## C49 hafnium digermanide
the Boltzmann equation for a metal (on r²SCAN's electron-phonon coupling, with PBEsol's spin-orbit correction) results
electron MFP at 300 K (r²SCAN, incl. SOC correction if any): 9.3 nm
phonon-limited electrical resistivity at 300 K (r2SCAN, including any spin-orbit correction): 29.36 uOhm cm
ρ(300 K) for 8 nm × 8 nm wire (r2SCAN, SOC-corrected where applicable): 42.9 uOhm cm
electron transport relaxation time τ$_{tr}$ at 300 K (Drude model, r2SCAN, incl. any SOC correction): 13.0 fs
electrical resistivity anisotropy ratio (max/min): 3.10
phonon-limited electrical resistivity at 300 K in the lowest-resistivity direction: 22.62 uOhm cm

## Cd2 In3 Li3 [Immm]
phonons alone in r²SCAN, at 300 K results
electron MFP at 300 K (r²SCAN, incl. SOC correction if any): 11.2 nm
phonon-limited electrical resistivity at 300 K (r2SCAN, including any spin-orbit correction): 10.29 uOhm cm